NiCuAl₂ (Cm, #8) by DFT (LDA) (remark: doubtful: it includes the strain energy of another functional's geometry) -> formation energy per atom -0.40 eV per atom
InAlPAs (Pmm2) by GFN1-xTB (tight binding) (remark: without LO-TO splitting) -> highest-frequency Γ mode without LO–TO splitting 396 cm^-1
CaAl₂O₄ (calcium monoaluminate) (P2₁/m, #11), uniaxial strain ε = +1.2% along [100] by DFT-PBEsol -> elastic strain energy 1.749 meV per atom, uniaxial stress σ (positive in tension) 4.492 GPa
HfZr₅Rh₄Cu₂ (I4mm, #107), +4.5% biaxial strain in (110), no Poisson relaxation by HISS -> calculated bandgap energy 0.00 eV